Simulation summary

enargite-type Cu3PS4 by r2SCAN+rVV10 with the gap of HSE06, with independent particles -> film's extinction coefficient k at 193 nm 1.13, film's refractive index n at 193 nm 2.50
Ba2BiCdO6 [R-3] by G0W0@r2SCAN -> narrowing of the bands at the Fermi level by G0W0 from r2SCAN 0.00 %, occupied bandwidth by G0W0 from r2SCAN 5.09 eV, quasiparticle weight Z at the Fermi level by G0W0 from r2SCAN 0.52